DFT results

tetragonal intermetallic BaMgAl (I4/mmm) (+1% uniaxial strain along [110]) was studied in r²SCAN+SOC, where its volume equals 32 Å3/atom.